Computed values

According to r²SCAN, KNO (P-1) has an ε_inf of 2.53, a lowest zone-center optical phonon frequency of 66 cm^-1 and a top of the phonon spectrum at Γ with the LO–TO correction applied of 1367 cm^-1.

At the r²SCAN level, chalcopyrite LiInTe2 (I-42d) shows an ε_inf of 6.39, a lowest zone-center optical phonon frequency of 46 cm^-1, a top of the phonon spectrum at Γ with the LO–TO correction applied of 320 cm^-1 and an average frequency ω_avg of the polar lattice vibrations of 108 cm^-1.